According to RPBE//rev-vdW-DF2, RuO3 adsorbed on Ru(10-15) (remark: the same calculation in rev-vdW-DF2 missed its lab check on binding energies) has an adsorption free energy in the harmonic approximation at 200 °C and 10 Pa of -3.39 eV, an adsorption free energy in the harmonic approximation at 300 °C and 10 Pa of -3.10 eV and an adsorption free energy in the harmonic approximation at 400 °C and 10 Pa of -2.82 eV. According to RPBE//rev-vdW-DF2, Hhfac adsorbed on Ir(211) (Hhfac: hexafluoroacetylacetone (enol)) (remark: the same calculation in rev-vdW-DF2 missed its lab check on binding energies) has an adsorption free energy in the harmonic approximation at 200 °C and 10 Pa of 0.72 eV, an adsorption free energy in the harmonic approximation at 300 °C and 10 Pa of 1.02 eV and an adsorption free energy in the harmonic approximation at 400 °C and 10 Pa of 1.32 eV. According to rev-vdW-DF2, SiHF3 adsorbate on Mo5Si3(110), Si-terminated (remark: this method missed its lab check on binding energies; some starts fell apart, so it may be short-lived) has an adsorption free energy in the harmonic approximation at 200 °C and 10 Pa of 0.86 eV, an adsorption free energy in the harmonic approximation at 300 °C and 10 Pa of 1.08 eV and an adsorption free energy in the harmonic approximation at 400 °C and 10 Pa of 1.29 eV. At the r²SCAN+rVV10//rev-vdW-DF2 level, Si3H8 adsorbate on CoSi2(111), Si-terminated (remark: the same calculation in rev-vdW-DF2 missed its lab check on binding energies; an adsorbed state has a lower form, perhaps behind a barrier) shows an adsorption free energy in the harmonic approximation at 200 °C and 10 Pa of 0.74 eV, an adsorption free energy in the harmonic approximation at 300 °C and 10 Pa of 0.99 eV and an adsorption free energy in the harmonic approximation at 400 °C and 10 Pa of 1.23 eV.